Computed values

## GaScZn$_3$O$_6$ [R3m]
r²SCAN results
formation energy per atom: -2.24 eV atom⁻¹

## Rh$_2$NiTe$_4$ [Fd-3m]
r²SCAN results
formation energy per atom: -0.42 eV atom⁻¹

## Cs2Rb3UO6 [C2/m]
r²SCAN results
formation energy per atom: -2.14 eV atom⁻¹

## AlTa$_6$Ge [Pm-3]
r²SCAN results
formation energy per atom: -0.18 eV atom⁻¹

## Cu$_2$SrS$_2$ [Pnma]
r²SCAN results
formation energy per atom: -1.11 eV atom⁻¹

## PtPdLa [Imma]
r²SCAN results
formation energy per atom: -0.99 eV atom⁻¹

## PdHoAs [Pnma]
r²SCAN results
formation energy per atom: -1.32 eV atom⁻¹

## InAu$_2$Ba$_4$ [Cmmm]
r²SCAN results
formation energy per atom: -0.58 eV atom⁻¹

## KFeIO6 [P312]
r²SCAN results
formation energy per atom: -1.01 eV atom⁻¹

## CsTlSnSe3 [C2/m]
r2SCAN+rVV10 results
formation energy per atom: -0.79 eV atom⁻¹

## Al$_2$TaTi$_3$C$_2$ [P3m1]
r²SCAN results
formation energy per atom: -0.76 eV atom⁻¹

## CeGe3Pd5 [No. 62]
r²SCAN results
formation energy per atom: -0.72 eV atom⁻¹

## CaMg4Sn5 [P4/mmm]
r²SCAN results
formation energy per atom: -0.17 eV atom⁻¹

## V$_3$O$_7$ [P1]
r2SCAN+U+rVV10 results
formation energy per atom: -2.21 eV atom⁻¹
experiment: V3O7 (C2/c): formation enthalpy = -2327.9 kJ/mol (298 K)

## CaGeSeO6 [P-31c]
r²SCAN results
formation energy per atom: -1.73 eV atom⁻¹

## CuNi$_6$Nb [P-6m2]
r²SCAN results
formation energy per atom: -0.06 eV atom⁻¹